Calculated properties

[r²SCAN] hexagonal BaSi4O9 (space group P-6c2, no. 188): piezoelectric d coefficient for hydrostatic loading = 0.0 pC/N, maximum shear-mode piezoelectric charge coefficient = 0.0 pC/N, max. thickness-shear k² = 0.0 %
[r2SCAN+rVV10] tetragonal BeCN2 (space group I-4m2, no. 119): D_calc = 2.17 g/cm³, formation energy with respect to competing phases = 73 meV per atom, E_coh = 5.87 eV per atom
[r2SCAN+rVV10] SrBi3O6 (space group R-3): D_calc = 8.37 g/cm³, formation energy with respect to competing phases = 111 meV per atom, E_coh = 4.26 eV per atom, DOS at E_F = 0.13 per eV per atom
[Boltzmann equation in r2SCAN] Ca3AlAs3 (space group Pnma): off-diagonal fraction κ_OD/κ_L at 300 K (BTE, r2SCAN) = 9.85 %, max/min LTC anisotropy at 300 K (DFT-r2SCAN + BTE) = 2.42, smallest principal value of the lattice thermal conductivity tensor at 300 K from the Boltzmann transport equation with r²SCAN = 1.52 W m⁻¹ K⁻¹, mean relative phonon linewidth at 300 K (BTE, r2SCAN) = 1.36 %, mean phonon thermal conductivity at 300 K calculated with the r2SCAN functional = 2.33 W m⁻¹ K⁻¹